DFT results

Task: estimate the r2SCAN + SOC result for hole carriers in Li2TeO4 (space group P4122, no. 91) (remark: The holes are so heavy that they may hop rather than move in bands, which the calculation assumes).
Answer: Seebeck coefficient (1e+18 cm⁻³ doping, 900 K) 869 μV K⁻¹, Seebeck coefficient (1e+19 cm⁻³ doping, 900 K) 671 μV K⁻¹, Seebeck coefficient (1e+20 cm⁻³ doping, 900 K) 473 μV K⁻¹ and Seebeck coefficient (1e+21 cm⁻³ doping, 900 K) 275 μV K⁻¹

Q: What does HSE06 + SOC give for hole carriers in TiSrO3 (space group R-3c, no. 167)?
A: The Seebeck coefficient (1e+18 cm⁻³ doping, 900 K) is 849 μV K⁻¹, the Seebeck coefficient (1e+19 cm⁻³ doping, 900 K) is 651 μV K⁻¹, the Seebeck coefficient (1e+20 cm⁻³ doping, 900 K) is 452 μV K⁻¹ and the Seebeck coefficient (1e+21 cm⁻³ doping, 900 K) is 254 μV K⁻¹.